{"formula": "Mo(110)-(2×1)-O (θ = 1/2, 3-fold hollow sites)", "case": "surface Mo atom (bonded to O and 10 Mo, and to F of the adsorbate; 1.1 Å below the adsorbate-free surface's top heavy atom) beside intact adsorbed BF3, coverage 0.89 per nm²", "xc": "r2SCAN ΔSCF on r2SCAN+rVV10 geometries", "remark": "its lab check passed, but had no case like this", "Mo 3d5/2 core-level binding energy relative to EF (calibrated against one experimental peak) [eV]": 228.11, "Mo 3d5/2 binding energy shift relative to the substrate peak [eV]": 0.21, "Mo 3d5/2 CLS in the initial-state approximation, relative to the substrate peak [eV]": 0.36, "ΔBE_final(Mo 3d5/2) vs. substrate peak [eV]": -0.15}